Task: estimate the PBEsol+DMFT result for VAu5 in P2/m (+0.75% biaxial strain in the (001) plane).
Answer: largest screened d-shell local moment in the paramagnetic phase 3.155 μ_B and highest instantaneous on-site magnetic moment of the d electrons 3.353 μ_B

Q: What does PBEsol+DMFT give for Ba$_{2}$CrNbS$_{6}$ in Fm$\bar{3}$m (remark: not the ground state)?
A: The largest screened d-shell local moment in the paramagnetic phase is 3.021 μ_B and the highest instantaneous on-site magnetic moment of the d electrons is 3.265 μ_B.

Task: estimate the PBEsol+DMFT result for Sr₂ScRuO₆ in Fm3̄m, cubic (remark: not the ground state).
Answer: largest screened d-shell local moment in the paramagnetic phase 2.305 μ_B and highest instantaneous on-site magnetic moment of the d electrons 2.628 μ_B

Q: What does PBEsol+DMFT give for Ca$_{2}$MnO$_{3}$ in Immm?
A: The largest screened d-shell local moment in the paramagnetic phase is 4.127 μ_B and the highest instantaneous on-site magnetic moment of the d electrons is 4.230 μ_B.